intermetallic RuIr, (0001)-oriented film, approximately 9 Å in thickness, {0001}-oriented in the parent hexagonal frame, cobalt in place of the outermost iridium by DFT-LDA -> work function 5.00 eV
low cristobalite (silicon(IV) oxide), (100) surface, thickness t = 5.1 Å by DFT (PBE) -> electron affinity 2.82 eV; vs experimental value: SiO2 (amorphous): electron affinity = 0.9 eV (298 K)
magnesium silicon nitride, (110)-oriented film, thickness ≈ 10 Å, indices referred to the ordered cell by HSE06@PBE -> electron affinity 2.30 eV
trigonal ordered Sn₀.₅Ge₀.₂₅Si₀.₂₅ [P3m1], neutral Sn vacancy defect (Vac_Sn) (site 3 of 4), periodic cell with 32 atoms by DFT (PBEsol) -> density of states within about 0.4 eV of the Fermi level 0.286 states/eV per atom
BiSbSeTe2 [C2/m], sheet, 1 layer by PET-MAD-S 1.6+D3(BJ) (machine-learned potential) -> cleavage energy 0.34 J/m2
orthorhombic K₃Ag₆Nb₂PS₁₂ [I222] by HSE06@PBE -> calculated band gap 2.19 eV
Ni3Sn [Pmmn], (100) surface, 6.3 Å film by DFT (PBEsol) -> surface energy 1.69 J/m2
monoclinic intermetallic Pt₃Pd₂ [C2/m], (100) surface, thickness t = 12.0 Å by DFT (PBEsol) -> work function 5.26 eV